We ran r²SCAN+rVV10 on the (Ga_In + In_Ga) defect complex in Ga2InAs3 [Cc, No. 9] (charge: 0) and found that its swap energy ΔE_swap for two nearby atoms is 0.05 eV.

We ran r2SCAN meta-GGA on the (Bi_Rh + Rh_Bi) defect complex in monoclinic Bi2Rh (charge: 0) and found that its swap energy ΔE_swap for two nearby atoms is 4.39 eV.

We ran r2SCAN meta-GGA on the (Ru_Si + Si_Ru) defect complex in RuLaSi [P4/nmm, No. 129] (charge: 0) and found that its swap energy ΔE_swap for two nearby atoms is 3.68 eV.